crystal, symmetry, theory, result
ScInSe2 (scandium indium selenide), R-3m, "the study of doping limits (r2SCAN+rVV10, against HSE06's band edges)", n-type doping limit below the conduction-band bottom 0.82 eV; p-type doping limit above the valence-band top -1.07 eV
Li3InO3, P-31c, "the study of doping limits (r2SCAN, against HSE06's band edges)", n-type doping limit below the conduction-band bottom 0.85 eV; p-type doping limit above the valence-band top 2.16 eV; lower doping limit 0.85 eV
ordered In0.75Ga0.25N, Cm, "the study of doping limits (r2SCAN, against HSE06's band edges)", n-type doping limit below the conduction-band bottom -2.31 eV; p-type doping limit above the valence-band top 0.49 eV
Mg2SeS, I-42d, "the study of doping limits (r2SCAN+rVV10, against HSE06's band edges)", n-type doping limit below the conduction-band bottom -0.64 eV; p-type doping limit above the valence-band top 0.46 eV; lower doping limit -0.64 eV
AgZnGaS3 (silver zinc gallium sulfide), Cm, "the study of doping limits (r2SCAN, against HSE06's band edges)", n-type doping limit below the conduction-band bottom 0.533 eV; p-type doping limit above the valence-band top 0.07 eV
lithium metasilicate (Li2SiO3), Cmc2_1, "the study of doping limits (r2SCAN, against HSE06's band edges)", n-type doping limit below the conduction-band bottom 0.92 eV; p-type doping limit above the valence-band top 1.06 eV; lower doping limit 0.92 eV
La3InO6 (lanthanum indium oxide), Cmc2_1, "the study of doping limits (r2SCAN, against HSE06's band edges)", n-type doping limit below the conduction-band bottom 0.46 eV
Tl2Cu2SnTe4, Fmm2, "the study of doping limits (r2SCAN, against HSE06's band edges)", n-type doping limit below the conduction-band bottom 0.22 eV; p-type doping limit above the valence-band top 0.37 eV
SnB2O3F2, P31m, "the study of doping limits (r2SCAN+rVV10, against HSE06's band edges)", n-type doping limit below the conduction-band bottom 2.34 eV; p-type doping limit above the valence-band top 1.07 eV; lower doping limit 1.07 eV
SrZn2N2, P-3m1, "the study of doping limits (r2SCAN, against HSE06's band edges)", n-type doping limit below the conduction-band bottom -0.12 eV; p-type doping limit above the valence-band top 0.14 eV; lower doping limit -0.12 eV
Na2PdS2 (sodium palladium sulfide), Cmc2_1, "the study of doping limits (r2SCAN, against HSE06's band edges)", n-type doping limit below the conduction-band bottom -0.117 eV; p-type doping limit above the valence-band top -0.60 eV
lithium indium telluride (LiInTe2), I-42d, "the study of doping limits (r2SCAN, against HSE06's band edges)", n-type doping limit below the conduction-band bottom 0.32 eV; p-type doping limit above the valence-band top 0.39 eV; lower doping limit 0.32 eV
Y4N2Te2S, C2/m, "the study of doping limits (r2SCAN+rVV10, against HSE06's band edges)", n-type doping limit below the conduction-band bottom -1.07 eV; p-type doping limit above the valence-band top 0.58 eV; lower doping limit -1.07 eV
KNa2Sb (potassium sodium antimonide), Fm-3m, "the study of doping limits (r2SCAN+rVV10, against HSE06's band edges)", n-type doping limit below the conduction-band bottom 0.41 eV; p-type doping limit above the valence-band top -0.59 eV
BaDyCuTe3 (barium dysprosium copper telluride), Cmcm, "the study of doping limits (r2SCAN, against HSE06's band edges)", n-type doping limit below the conduction-band bottom 0.33 eV; p-type doping limit above the valence-band top -0.31 eV
GaS2 (gallium sulfide), P-1, "the study of doping limits (r2SCAN+rVV10, against HSE06's band edges)", n-type doping limit below the conduction-band bottom 1.28 eV
anatase (titania), -, "the study of doping limits (r2SCAN, against HSE06's band edges)", n-type doping limit below the conduction-band bottom -0.94 eV; p-type doping limit above the valence-band top 1.74 eV; lower doping limit -0.94 eV
RbBS2, R-3c, "the study of doping limits (r2SCAN, against HSE06's band edges)", n-type doping limit below the conduction-band bottom 0.96 eV
Ba4TiAs4 (barium titanium arsenide), P-43n, "the study of doping limits (r2SCAN+rVV10, against HSE06's band edges)", n-type doping limit below the conduction-band bottom -0.04 eV; p-type doping limit above the valence-band top -0.02 eV
MoMn2P12 (molybdenum manganese phosphide), C2/c, "the study of doping limits (r2SCAN, against HSE06's band edges)", n-type doping limit below the conduction-band bottom -1.14 eV; p-type doping limit above the valence-band top -0.36 eV
HgGa4Sb4Te, R3m, "the study of doping limits (r2SCAN+rVV10, against HSE06's band edges)", n-type doping limit below the conduction-band bottom -0.01 eV; p-type doping limit above the valence-band top 0.22 eV
ammonium hexachloroplatinate(IV) ((NH4)2PtCl6), Fm-3m, "the study of doping limits (r2SCAN+rVV10, against HSE06's band edges)", n-type doping limit below the conduction-band bottom 0.30 eV
orthorhombic Sr2Ge, Pnma, "the study of doping limits (r2SCAN, against HSE06's band edges)", n-type doping limit below the conduction-band bottom -0.61 eV; p-type doping limit above the valence-band top -0.29 eV
AgMg2InSe4, Cm, "the study of doping limits (r2SCAN+rVV10, against HSE06's band edges)", n-type doping limit below the conduction-band bottom -0.05 eV; p-type doping limit above the valence-band top 0.36 eV
SrAlSiN3, P21, "the study of doping limits (r2SCAN, against HSE06's band edges)", n-type doping limit below the conduction-band bottom 1.53 eV; p-type doping limit above the valence-band top 0.81 eV; lower doping limit 0.81 eV
ZnIn2GeN4, I-42m, "the study of doping limits (r2SCAN+rVV10, against HSE06's band edges)", n-type doping limit below the conduction-band bottom -1.30 eV; p-type doping limit above the valence-band top 1.37 eV; lower doping limit -1.30 eV
CuAlSeS, I2_12_12_1, "the study of doping limits (r2SCAN+rVV10, against HSE06's band edges)", n-type doping limit below the conduction-band bottom 1.27 eV; p-type doping limit above the valence-band top -0.15 eV; lower doping limit -0.15 eV
NaCl-type barium polonide, -, "the study of doping limits (r2SCAN, against HSE06's band edges)", n-type doping limit below the conduction-band bottom -1.28 eV; p-type doping limit above the valence-band top -0.33 eV
OsPS, P21/c, "the study of doping limits (r2SCAN+rVV10, against HSE06's band edges)", n-type doping limit below the conduction-band bottom 0.48 eV; p-type doping limit above the valence-band top 0.52 eV
ordered CdGeSb1.5P0.5, C2, "the study of doping limits (r2SCAN+rVV10, against HSE06's band edges)", n-type doping limit below the conduction-band bottom -0.26 eV; p-type doping limit above the valence-band top -0.38 eV; higher doping limit -0.26 eV
GeAs4Se8, F-43m, "the study of doping limits (r2SCAN+rVV10, against HSE06's band edges)", n-type doping limit below the conduction-band bottom 0.15 eV; p-type doping limit above the valence-band top -0.02 eV
Mg2ZnS3, Cc, "the study of doping limits (r2SCAN+rVV10, against HSE06's band edges)", n-type doping limit below the conduction-band bottom 0.18 eV; p-type doping limit above the valence-band top 0.26 eV